Computed values

DFT (r2SCAN) gives Y2NiCu (Fm-3m) a volume of 20 A^3/atom. r²SCAN+rVV10 gives Na2EuYb2 (P-3m1) (remark: the magnetic order is undecided) a max. atomic moment of 7.27 Bohr magnetons, a saturation magnetization of 0.00 T, an abs((N_↑ − N_↓)/(N_↑ + N_↓)) at EF of 0.0 % and a magnetic energy difference ΔE = E_other − EFM (lowest-energy other order) of -1 meV per magnetic atom.